Compound  Space group  System  Functional  Remark  Result
zinc blende InP  -  interstitial Ga (Ga_i), most stable configuration on the diffusion path  DFT-PBEsol  the same calculation in r2SCAN missed its lab check  relaxation volume for q = +1, EF at the VBM 21.4 Å³; V_rel (q = +1, EF = CBM) 34.2 Å³
alpha-Al2O3  R-3c  Zr–N complex (Zr_Al–N_O), global-minimum configuration found for each charge state  DFT (r2SCAN)  not checked against measurements  relaxation volume for q = -1, EF at the VBM 15.1 Å³; V_rel (q = -1, EF = CBM) 7.2 Å³
alpha-quartz SiO2  P3221  H–Sn complex (H_i–Sn_Si), global-minimum configuration found for each charge state  DFT (r2SCAN)  depends on the cell's size; not checked against measurements  relaxation volume for q = -1, EF at the VBM 44.9 Å³; V_rel (q = -1, EF = CBM) 30.0 Å³; ∂E^f/∂ε_biax, (001) plane, tensile ε > 0, q = -1, EF = VBM -178 meV/%; minimum ∂E_form/∂ε over orientations, uniaxial tension along [100] with lateral relaxation, charge state -1, Fermi level at Ev -107 meV/%; maximum strain derivative of the defect formation energy over orientations, uniaxial tension along [100], charge state -1, Fermi level at the VBM -20 meV/%
monoclinic HfO2  -  N–Nb complex (N_i–Nb_Hf), global-minimum configuration found for each charge state  DFT (r2SCAN)  the pair may not be bound; not checked against measurements  relaxation volume for q = +3, EF at the VBM 0.9 Å³; V_rel (q = +3, EF = CBM) 3.5 Å³
4H-SiC  -  C–Mg complex (C_i–Mg_Si), global-minimum configuration found for each charge state  DD-r²SCAN  not checked against measurements  relaxation volume for q = -1, EF at the VBM 17.8 Å³; V_rel (q = -1, EF = CBM) 17.3 Å³; ∂E^f/∂ε_biax, (001) plane, tensile ε > 0, q = -1, EF = VBM -506 meV/%; minimum ∂E_form/∂ε over orientations, uniaxial tension along [100] with lateral relaxation, charge state -1, Fermi level at Ev -349 meV/%; maximum strain derivative of the defect formation energy over orientations, uniaxial tension along [100], charge state -1, Fermi level at the VBM -128 meV/%
wurtzite GaN  P63mc  Ga-site Ir (Ir_Ga), global-minimum configuration found for each charge state  hybrid DFT (HSE06)  not checked against measurements  relaxation volume for q = +1, EF at the VBM 3.9 Å³; V_rel (q = +1, EF = CBM) 10.0 Å³; ∂E^f/∂ε_biax, (001) plane, tensile ε > 0, q = +1, EF = VBM -150 meV/%; minimum ∂E_form/∂ε over orientations, uniaxial tension along [100] with lateral relaxation, charge state +1, Fermi level at Ev -72 meV/%; maximum strain derivative of the defect formation energy over orientations, uniaxial tension along [100], charge state +1, Fermi level at the VBM -9 meV/%
HfZrO4  Pc  Y–F complex (Y_Zr–F_O), ordered phase of the alloy, minimum-energy defect configuration at each q  DFT (r2SCAN)  not checked against measurements  relaxation volume for q = -2, EF at the VBM 10.4 Å³; V_rel (q = -2, EF = CBM) 6.2 Å³; ∂E^f/∂ε_biax, (001) plane, tensile ε > 0, q = -2, EF = VBM -82 meV/%; dE_f/dε (uniaxial stress ∥ [100], tensile ε > 0, q = -2, EF = E_VBM) 19 meV/%